First-principles data

According to SevenNet-0 (machine-learned potential), Hf2VCN2 (#164) has a single-crystal elastic constant C44 of 65.08 GPa, a Voigt-Reuss-Hill Poisson ratio ν_VRH of 0.394, a v_L (polycrystal) of 5.784 km/s, a polycrystalline transverse sound velocity of 2.421 km/s and a Debye temperature Θ_D from the average sound velocity of 365.2 K.